DFT results

## antiperovskite Y3TlC
DFT-r2SCAN results
heat of formation: -0.64 eV/atom

## tetragonal Hf4NiSi (hafnium nickel silicide) (P4/mcc, no. 124)
DFT-r2SCAN results
heat of formation: -0.52 eV/atom

## tetragonal Al2GeSe (I-42d, no. 122)
DFT-r2SCAN results
heat of formation: -0.44 eV/atom

## monoclinic Mg2V2O7 (magnesium vanadium oxide) (C2/m, no. 12)
DFT-r2SCAN results
heat of formation: -2.77 eV/atom
measured: Mg2V2O7 (phase not stated): formation enthalpy = -2842.2 kJ/mol (298 K)

## tetragonal Ca-Zn compound Ca5Zn3 (I4/mcm, no. 140)
DFT-r2SCAN results
heat of formation: -0.19 eV/atom

## tetragonal ZnBe3Se4 (zinc beryllium selenide) (I-42m, no. 121)
DFT-r2SCAN results
heat of formation: -0.90 eV/atom

## tetragonal NaAlS2 (sodium aluminum sulfide) (I-42d, no. 122)
DFT-r2SCAN results
heat of formation: -1.42 eV/atom

## tetragonal Sr2CuCrO3S (P4/nmm, no. 129)
HSEsol results
heat of formation: -2.27 eV/atom